First-principles data

- CsCuS (space group No. 63), neutral antisite sulfur on the copper sublattice (SCu), 36-atom supercell: hybrid DFT (HSE06) (remark: doubtful) net spin magnetic moment per cell 1 μ_B
- BaNi2P2O8 (space group No. 148), silicon on the phosphorus site (SiP), 1 of 8 replaced: DFT (r2SCAN) (remark: not the ground state) net spin magnetic moment per cell 15 μ_B, highest spin moment of any atom 1.676 μ_B
- Ni5Sn (space group No. 155), neutral antisite tin on the nickel sublattice (SnNi) (next to 10 Ni and 2 Sn), 24-atom supercell: BLYP (remark: doubtful) net spin magnetic moment per cell 0.047 μ_B
- Cd2Ge2P3As (space group C2), Si substituting for As, 1 in 4: DFT-PBEsol (remark: doubtful: the moment doesn't fit the electron count, so bands are partly filled on this k-mesh) net spin magnetic moment per cell 0.658 μ_B, highest spin moment of any atom 0.094 μ_B
- Rb2MnHgCl6 (space group No. 139), bromine on the chlorine site (BrCl), 1 of 18 replaced: optPBE-vdW (remark: not the ground state) net spin magnetic moment per cell 15 μ_B, highest spin moment of any atom 4.319 μ_B
- Hg2STe (space group I-42d), neutral Te-on-Hg antisite, 32-atom cell: DFT (LDA) (remark: doubtful: the moment doesn't fit the electron count, so bands are partly filled on this k-mesh) net spin magnetic moment per cell 0.662 μ_B, highest spin moment of any atom 0.312 μ_B
- CaPdF4 (space group No. 140), scandium on the calcium site (ScCa), 1 of 4 replaced: vdW-DF-C09 (remark: doubtful: the moment doesn't fit the electron count, so bands are partly filled on this k-mesh) net spin magnetic moment per cell 0.879 μ_B, highest spin moment of any atom 0.209 μ_B
- Ca2PbBr6, selenium on the bromine site (SeBr) (next to 1 Ca and 2 Pb) in a sheet, 1 of 18 replaced: DFT (r2SCAN) net spin magnetic moment per cell 1 μ_B, highest spin moment of any atom 0.487 μ_B
- LiSr2SiO4F (space group No. 11), gallium on the silicon site (GaSi), 1 of 4 replaced: DFT-PBEsol net spin magnetic moment per cell 1 μ_B, highest spin moment of any atom 0.369 μ_B
- trirutile-type MgTa2O6, nickel on the magnesium site (NiMg), 1 of 4 replaced: PBEsol+SOC net spin magnetic moment per cell 1.998 μ_B, highest spin moment of any atom 1.546 μ_B, maximum absolute local orbital moment 0.152 μ_B
- KLaIn2Cl6 (space group No. 146), neutral vacant chlorine site (VCl) (site 1 of 2), 30-atom supercell: DFT (LDA) net spin magnetic moment per cell 1 μ_B, highest spin moment of any atom 0.407 μ_B
- monoclinic LaTaO4, lead on the tantalum site (PbTa), doped with 12.5% lead: DFT (r2SCAN) net spin magnetic moment per cell 1 μ_B, highest spin moment of any atom 0.439 μ_B
- scheelite LuVO4, tantalum on the lutetium site (Ta_Lu), 1 of 4 replaced: DFT-PBEsol net spin magnetic moment per cell 1.998 μ_B, highest spin moment of any atom 0.606 μ_B
- Li3Ta3O8N (space group No. 1), well-separated dopants: DFT-PBEsol net spin magnetic moment per cell 2 μ_B, highest spin moment of any atom 1.260 μ_B
- YScNb2O8 (space group No. 5), chlorine on the oxygen site (ClO) (site 4 of 4), 1 of 16 replaced: DFT-PBEsol net spin magnetic moment per cell 1 μ_B, highest spin moment of any atom 0.378 μ_B
- Hf4Cr2CN5 (space group P-3m1), neutral N vacancy (next to 6 Cr), 48-atom cell: DFT (r2SCAN) (remark: doubtful) net spin magnetic moment per cell 17.09 μ_B